Simulation summary

a rearranged form of bare β-Si3N4(0001), after replacing 2 N by 3 O at 2.0 places per nm², 1.50 nm² cell by r2SCAN+rVV10 (remark: a rebuilt layer, which a real surface needn't reach; the slab may be too thin) → mean length of the O-Si bonds formed by added O with Si coordination number 2 1.648 angstrom